monoclinic Ag4MgCd8In3Se15I in Pm, no. 6 was studied in HSEsol, where its mass density equals 5.61 g/cm³ and its E_hull (compound itself excluded from the hull) equals 19 meV/atom.

hexagonal V2Ru3Ir3 in P-6m2, no. 187 was studied in r2SCAN, where its mean formation energy of a set of vacancies equals 2.44 eV.

tetragonal Ba4Sc2Ti2O11 in P4/mmm, no. 123 was studied in r2SCAN, where its net spin moment equals 0.00 μB per atom.

tetragonal ZnBeAlPN4 in I-4, no. 82 was studied in r2SCAN, where its calculated derivative of the energy gap with respect to ln V equals 0.14 eV, its bandgap shift per unit pressure equals -0.7 meV per GPa and its calculated hydrostatic deformation potential of the lowest direct gap (dE_g^dir/dlnV) equals 0.37 eV.

Within r²SCAN+rVV10, monoclinic MnSbS2Br in C2/m, no. 12 is found to have a net spin moment of 0.00 μB per atom.

trigonal Zr3Ni5Pt4 in P-3m1, no. 164 was studied in r2SCAN, where its formation energy from the elements equals -0.72 eV atom⁻¹.

monoclinic Ba2PbTiO6 in Pc, no. 7 was studied in G0W0 with spin-orbit coupling, where its calculated Eg equals 2.36 eV.

Within r²SCAN+rVV10, cubic Sc3TiRh4BiTe3 in P-43m, no. 215 is found to have a mass density of 8.09 g/cm³, an E_hull (compound itself excluded from the hull) of -12 meV/atom and an energy of cohesion of 5.31 eV atom⁻¹.